DFT results

At the DFT (LDA) level, ScSeF (P4/nmm, No. 129) shows a mean electron mass of 0.49 electron masses.